First-principles data

Q: What does optB88-vdW//rev-vdW-DF2 give for the reaction SiH2OH* → SiHOH* + H* on Ru/Si-terminated CsCl-type RuSi(110) (remark: the same calculation in rev-vdW-DF2 missed its lab check)?
A: The barrier height from the adsorbed reactant to the transition state is 0.53 eV.

Task: estimate the optB88-vdW//r²SCAN+rVV10 result for the reaction [C5H7O2]* + Ru(EtCp)2 → EtCp* + [C5H7O2]Ru(EtCp)* (Ru(EtCp)2 = bis(ethylcyclopentadienyl)ruthenium) at a full inhibitor layer of acetylacetone (enol) (bound by Hacac → C5H7O2* + ½ H2; 3.4 per nm²), less one molecule per cell, on bare TiN(100) surface (1.78 nm² cell) (remark: not checked against measurements; a structure isn't fully relaxed; from a constrained structure, not a true saddle; its electronic state is in doubt).
Answer: activation barrier from the adsorbed state 4.74 eV

Task: estimate the HSE06 ΔSCF on r²SCAN+rVV10 geometries result for a surface Mg atom (bonded to 5 O, and to Cl of the adsorbate; 0.3 Å above the adsorbate-free surface's top heavy atom) beside reacted SiMe3Cl (split into C3H9Si (on O) and Cl (on Mg)) on bare MgO(100) surface (coverage 0.71 per nm²) (remark: its lab check passed, but had no case like this; other products may be lower).
Answer: Mg 2p3/2 relative binding energy (substrate line set to zero) 0.31 eV

Q: What does DFT-r2SCAN give for polar orthorhombic (Pca21) HfO2 with Ce on 12.5% of the cation sites ((111) film at -2% biaxial strain, one quasi-random Hf28Ce4O64 cell, single domain, axis 1 the long one and 3 along the polarization as counted from fluorite) (remark: not checked against measurements)?
A: The stiffness coefficient C11 is 396 GPa, the stiffness coefficient C22 is 411 GPa, the stiffness coefficient C33 is 405 GPa, the stiffness coefficient C23 is 149 GPa, the stiffness coefficient C13 is 137 GPa and the stiffness coefficient C12 is 166 GPa.

Q: What does RPBE//r²SCAN+rVV10 give for the reaction Si2H6(g) → Si2H5* + H* (dissociative adsorption) at the two atoms of one dimer (bare Ge and bare Ge) on otherwise Cl-covered Ge(001)-2×1 (2.56 nm² cell) (remark: r2SCAN+rVV10 missed its lab check on barriers)?
A: The activation energy from the adsorbed state is 0.60 eV, the transition state energy with respect to the isolated reactants is 0.70 eV, the backward reaction barrier is 1.46 eV and the ΔE‡_overall, largest rise from any state to a subsequent one is 0.70 eV.

Task: estimate the rev-vdW-DF2//r²SCAN+rVV10 result for the reaction SiHCl3(g) → SiHCl2* + Cl* (dissociative adsorption; the two halves go to the two atoms of one dimer) at whichever two nearby dimer atoms give the lowest path (bare Si and bare Si) on bare Si(001)(2×1) in a four-dimer periodic model (1.18 nm² cell) (remark: not checked against measurements).
Answer: adsorption energy before reaction, E(adsorbed) − E(separated) -0.39 eV and E(product) − E(separated reactants) -2.30 eV

Q: What does PBE0-D4//rev-vdW-DF2 give for the sublimation 1/2 Rh2(cod)2Cl2(s) → RhC8ClH12(g) (molecular crystal, space group P21/c, 4 formula units per primitive cell) (remark: the same calculation in rev-vdW-DF2 missed its lab check on differences between like compounds)?
A: The energy of sublimation in the static-lattice approximation is 184.9 kJ/mol and the Δ_subH at 298 K (approximated by static Δ_subE − 2RT) is 179.9 kJ/mol.

Q: What does DFT-PBEsol give for CoSi2 in Fm-3m (fluorite-type structure, under a constant hydrostatic tension of 2 GPa, in tension along [111], other stresses relaxed, stress and strain counted from the hydrostatic state)?
A: The true stress at 1% elongation is 2.33 GPa, the true stress at 2.5% elongation is 5.49 GPa, the true stress at 5% elongation is 9.79 GPa, the true stress at 7.5% elongation is 11.9 GPa, the true stress at 8.8% elongation is 12.2 GPa and the true stress at 10% elongation is 12.7 GPa.

Task: estimate the DFT-r2SCAN result for wurtzite AlN with 16.7% Mg and 16.7% Ge on the cation sublattice (stress-free, one quasi-random Al32Mg8Ge8N48 cell, single domain) (remark: the same calculation in r2SCAN+rVV10 missed its lab check).
Answer: piezoelectric strain coefficient d33 4.9 pm/V, piezoelectric strain coefficient d31 -2.1 pm/V, piezoelectric strain coefficient d15 -2.9 pm/V and clamped-film piezoelectric coefficient d33,f along c 3.75 pm/V

Task: estimate the r²SCAN+rVV10//rev-vdW-DF2 result for the reaction CH3C(CH3)OH* → CH3C(CH2)OH* + H* on Ir(111) (remark: not checked against measurements).
Answer: ΔE_rxn (species adsorbed separately) -0.40 eV

Task: estimate the optB88-vdW//rev-vdW-DF2 result for the reaction Ru(tmm)(CO)3* + O* → Ru(CH2C(CH)CH2)(CO)3* + OH* on Ru(10-15) (tmm: trimethylenemethane) (remark: the same calculation in rev-vdW-DF2 missed its lab check; a lower path, on which other bonds change too, may exist; only an estimate, as no saddle converged).
Answer: E_TS − E_IS, with the reactants adsorbed separately as the initial state 1.80 eV

Q: What does ωB97X-D3(BJ) give for gaseous Zn(OH)⁻ (singlet, anion of: hydroxozinc)?
A: The Hirshfeld partial charge on zinc is -0.46 e and the charge on the hydroxy group from Hirshfeld population analysis is -0.54 e.

Q: What does rev-vdW-DF2 give for Ni_2 on low-temperature (α) cristobalite SiO2(101), 4.9 F·nm⁻² (lowest form found, unreacted with the surface) (remark: the same calculation in r2SCAN+rVV10 missed its lab check; rests on an intact structure that is metastable against reacting with the surface; the program warned about an electronic state; the flat form isn't level)?
A: The binding energy per atom relative to free atoms (positive = bound) is 1.57 eV.

Q: What does ωB97M-V//ωB97X-D3(BJ) give for the gas-phase dissociative electron attachment e⁻ + RuF3(OH) → RuF3 + OH⁻ (remark: not checked against measurements; a ground state's spin is unsure)?
A: The thermochemical threshold E_th(0 K) is 0.82 eV.

Q: What does DFT-PBEsol give for wurtzite GaN with Zn on 12.5% of the cation sites and Mo on 4.17% of the cation sites (stress-free, one quasi-random Ga40Zn6Mo2N48 cell) (remark: not checked against measurements; the gap is narrow, which makes responses unsure)?
A: The thickness coupling coefficient kt² is 1.5 %.

Task: estimate the LAK on r²SCAN geometries result for an In atom (bonded to 6 O at 2.09 to 2.39 Å) in non-crystalline In-Ga oxide of metal composition In:Ga = 1:5 (defect-free, quenched sample 2) (remark: such values missed their lab check, which had only other elements; a learned potential made the glass).
Answer: ¹¹⁵In quadrupolar coupling constant C_Q 240 MHz